HSE06 run on HfTiSi2S8 [I-4m2] (remark: doubtful: it includes the strain energy of another functional's geometry) finished: alloy formation enthalpy from the I41/amd parent compounds HfSiS4 and TiSiS4 = 6.679 meV/atom